Computed values

Compound  Space group  System  Functional  Remark  Result
orthorhombic Co3Ni(100)  Pmmn  7.9 Å film  HSE06  doubtful: the cells may be in different spin or electronic states, so their differences needn't come from the stated change  magnetization M 1.65 Bohr magnetons per atom
Na3Ba3Sb2Bi  P-62m  -  HSE12s  -  theoretical band-gap energy 1.21 eV